Calculated properties

crystal; case; functional; remark; result
a-Ga-Zn-O (cation ratio Ga:Zn = 5:1); "Ga atom (bonded to 4 O; 2.39 Å from the defect) at interstitial H (charge +1; as a hydroxyl; nearest metals Ga at 2.4 Å, Zn at 2.6 Å, Ga at 2.6 Å, Zn at 3.1 Å and Ga at 3.1 Å)"; LAK on r2SCAN geometries; "such values missed their lab check; a learned potential made the glass; includes a lasting rearrangement of the glass"; C_Q(⁷¹Ga) 27.5 MHz
a-In-Ga-O (cation ratio In:Ga = 1:1); Ga atom (bonded to 4 O at 1.83 to 1.88 Å) (the lower in coupling of 2 such), pristine, quenched model 6; HSE06 on r2SCAN geometries; "such values missed their lab check; a learned potential made the glass"; C_Q(⁷¹Ga) 22.7 MHz
amorphous Ga-Zn oxide (Ga:Zn = 2:1); Ga atom (bonded to 4 O at 1.82 to 1.86 Å) (the 3rd highest in coupling of 4 such), defect-free, quenched sample 8; HSE06 on r2SCAN geometries; "such values missed their lab check; a learned potential made the glass; the sign means little, as η is near 1"; C_Q(⁷¹Ga) -11.5 MHz
amorphous Ga2O3; Ga atom (bonded to 4 O at 1.79 to 1.91 Å), defect-free, quenched sample 8; HSE06 on r2SCAN geometries; "such values missed their lab check; a learned potential made the glass"; C_Q(⁷¹Ga) 20.6 MHz
amorphous In-Ga-Zn oxide (In:Ga:Zn = 2:3:1); Ga atom (bonded to 5 O at 1.90 to 2.06 Å), defect-free, quenched sample 6; r2SCAN; "such values missed their lab check; a learned potential made the glass"; "C_Q(⁷¹Ga) 12.6 MHz; asymmetry parameter η of the electric field gradient tensor 0.45"
amorphous In-Ga-Zn oxide (In:Ga:Zn = 1:3:6); "Ga atom (bonded to 4 O; 3.45 Å from the defect) at interstitial H (charge +1; as a hydroxyl; nearest metals Zn at 2.3 Å, Zn at 2.4 Å, Zn at 2.8 Å, Zn at 2.9 Å and In at 2.9 Å)"; HSE06 on r2SCAN geometries; "such values missed their lab check; a learned potential made the glass; the sign means little, as η is near 1"; C_Q(⁷¹Ga) 20.3 MHz
a-InGaZnO (In:Ga:Zn = 1:4:1); "Ga atom (bonded to 4 O; 3.56 Å from the defect) at an O vacancy with one H 2.5 Å away (charge +1; as H on metal; the missing O was bonded to 3 Ga; the metals nearest to the vacant site are Ga at 1.8 Å, Ga at 2.2 Å, Ga at 2.3 Å, Zn at 2.8 Å and Ga at 3.1 Å)"; r2SCAN; "such values missed their lab check; a learned potential made the glass; the sign means little, as η is near 1"; "C_Q(⁷¹Ga) -14.3 MHz; asymmetry parameter η of the electric field gradient tensor 0.92"
a-Ga-Zn-O (cation ratio Ga:Zn = 1:1); "Ga atom (bonded to 4 O; to 5 O without the defect; 3.49 Å from the defect) at interstitial H (charge -1; as H on metal; nearest metals Zn at 1.6 Å, Zn at 1.7 Å, Ga at 3.2 Å, Ga at 3.2 Å and Ga at 3.5 Å)"; LAK on r2SCAN geometries; "such values missed their lab check; a learned potential made the glass; usually not the lowest form at this charge; includes a lasting rearrangement of the glass"; C_Q(⁷¹Ga) 11.8 MHz
a-InGaZnO (In:Ga:Zn = 1:1:2); "Ga atom (bonded to 4 O and 1 H; to 4 O without the defect; 1.78 Å from the defect) at an O vacancy with one H 3.1 Å away (charge -1; as H on metal; the missing O was bonded to 2 Ga and 1 Zn; the metals nearest to the vacant site are In at 1.8 Å, Zn at 2.1 Å, Ga at 2.7 Å, In at 3.0 Å and Ga at 3.1 Å)"; r2SCAN; "such values missed their lab check; a learned potential made the glass; it may ionize in a larger cell; metals trap two of the electrons, and in HSE06 such forms are almost never as stable as charge +1"; "C_Q(⁷¹Ga) 22.4 MHz; asymmetry parameter η of the electric field gradient tensor 0.31"
amorphous Ga-Zn oxide (Ga:Zn = 1:2); "Ga atom (bonded to 4 O; 3.63 Å from the defect) at interstitial H (charge -1; as H on metal; nearest metals Zn at 1.6 Å, Zn at 1.7 Å, Zn at 2.9 Å, Zn at 3.1 Å and Ga at 3.2 Å)"; r2SCAN; "such values missed their lab check; a learned potential made the glass; usually not the lowest form at this charge"; "C_Q(⁷¹Ga) 5.6 MHz; asymmetry parameter η of the electric field gradient tensor 0.86"
a-In-Ga-O (cation ratio In:Ga = 1:2); "Ga atom (bonded to 4 O and 1 H; to 5 O without the defect; 1.87 Å from the defect) at an O vacancy holding one H (charge +1; as H on metal; the missing O was bonded to 1 In and 3 Ga; nearest metals Ga at 1.9 Å, Ga at 1.9 Å, Ga at 2.2 Å, In at 2.3 Å and Ga at 3.4 Å)"; LAK on r2SCAN geometries; "such values missed their lab check; a learned potential made the glass"; C_Q(⁷¹Ga) -17.0 MHz
a-InGaZnO (In:Ga:Zn = 4:1:1); Ga atom (bonded to 4 O at 1.82 to 1.88 Å), pristine, quenched model 5; r2SCAN; "such values missed their lab check; a learned potential made the glass"; "C_Q(⁷¹Ga) 15.0 MHz; asymmetry parameter η of the electric field gradient tensor 0.54"
a-Ga-Zn-O (cation ratio Ga:Zn = 1:5); "Ga atom (with a share of the trapped electrons; neighbours O at 1.85, 1.89 and 1.92 Å; nearest metal Zn at 2.47 Å; 4.17 Å from the defect) at interstitial H (charge -1; as a hydroxyl; nearest metals Zn at 2.4 Å, Ga at 2.4 Å, Zn at 2.5 Å, Zn at 2.7 Å and Zn at 2.7 Å)"; r2SCAN; "such values missed their lab check; a learned potential made the glass; metals trap two of the electrons, and in HSE06 such forms are almost never as stable as charge +1; includes a lasting rearrangement of the glass"; "C_Q(⁷¹Ga) -18.1 MHz; asymmetry parameter η of the electric field gradient tensor 0.60"
a-In-Ga-O (cation ratio In:Ga = 1:5); "Ga atom (with a share of the trapped electrons; neighbours O at 1.88 and 1.92 Å; H at 1.84 Å; nearest metal In at 2.62 Å; 1.84 Å from the defect) at an O vacancy holding one H (charge -1; as H on metal; the missing O was bonded to 3 Ga; nearest metals Ga at 1.9 Å, Ga at 2.1 Å, Ga at 2.2 Å, Ga at 3.2 Å and Ga at 3.3 Å)"; r2SCAN; "such values missed their lab check; a learned potential made the glass; metals trap two of the electrons, and in HSE06 such forms are almost never as stable as charge +1; the sign means little, as η is near 1"; "C_Q(⁷¹Ga) 24.0 MHz; asymmetry parameter η of the electric field gradient tensor 0.96"
amorphous In-Ga-Zn oxide (In:Ga:Zn = 1:2:1); "Ga atom (bonded to 4 O; 2.55 Å from the defect) at an O vacancy (charge +2; the missing O was bonded to 2 Ga and 2 Zn; nearest metals Ga at 2.1 Å, Zn at 2.2 Å, Zn at 2.5 Å, Ga at 2.6 Å and Ga at 3.4 Å)"; LAK on r2SCAN geometries; "such values missed their lab check; a learned potential made the glass"; C_Q(⁷¹Ga) -15.8 MHz
a-InGaZnO (In:Ga:Zn = 1:3:2); "Ga atom (bonded to 4 O; 3.27 Å from the defect) at an O vacancy with one H 2.2 Å away (charge -1; as H on metal; the missing O was bonded to 3 Ga; the metals nearest to the vacant site are Ga at 1.6 Å, Ga at 1.6 Å, Ga at 2.5 Å, Ga at 3.2 Å and Ga at 3.3 Å)"; LAK on r2SCAN geometries; "such values missed their lab check; a learned potential made the glass; metals trap two of the electrons, and in HSE06 such forms are almost never as stable as charge +1"; C_Q(⁷¹Ga) 22.4 MHz